Computed values

Nb1 O4 Rh1 [I41md]
functional: r²SCAN+rVV10
calculated E_g: 1.22 eV

Mg1 Na1 Sb1 [Pnma]
functional: r²SCAN+rVV10
calculated E_g: 1.60 eV